Simulation summary

an additional B atom in a-Ta4N5 (averaged over supercells, no ZPE correction) was studied in PBEsol on rescaled r²SCAN geometries (remark: not checked against measurements; a most stable site has a host atom moved to another place, and a lower one may have been missed; a learned potential made the glass), where its dissolution energy at the most stable site, per atom, with α-rhombohedral B as reference equals -0.80 eV.

Within PBEsol on rescaled r²SCAN geometries, an additional Cl atom in a-Ti37Al27C36 (in one cell, at the most stable site, with nearby atoms Al 2.30, Ti 2.41, Ti 2.57, Ti 2.71 Å away, without zero-point energy) (remark: not checked against measurements; the glass itself settled at a site, which makes this unsure; a most stable site has a host atom moved to another place, and a lower one may have been missed; a learned potential made the glass) is found to have a lowest site solution energy per atom referenced to gaseous Cl2 of -1.11 eV.